| crystal | space group | theory | E_form [eV per atom] |
|---|---|---|---|
| SnGeCl₄ | C2/m, no. 12 | r2SCAN+rVV10 | -0.99 |
| C₁₃H₄O₂S₅ | P1̄, no. 2 | r2SCAN+rVV10 | 0.04 |
| Y₄IrIn | F4̄3m, no. 216 | r2SCAN meta-GGA | -0.65 |
| ZrTaRh₂ | Amm2, no. 38 | r2SCAN meta-GGA | -0.65 |
| YIr2Ge2 | I4/mmm | r2SCAN meta-GGA | -0.83 |
| Cu₂AuF₆ | C2/c, no. 15 | r2SCAN+U | -1.49 |
| Cs₂Rb₂IrO₄ | C2/m, no. 12 | r2SCAN meta-GGA | -1.33 |
| V₄Ge₂CN | P3̄m1, no. 164 | r2SCAN meta-GGA | -0.67 |